Calculated properties

TASK gives an O dangling bond (backed by one Si) with added F near the interface of SiO2 on Si(001) (model 3) (5.4 Å into the amorphous SiO2 from interface 1) (remark: one site in one model; shallow levels aren't counted; a lower structure may be missing; the passivant doesn't stay bonded at the defect; the defect moves or rebonds away from this site) a defect charge stable across the Si bandgap of -1 e.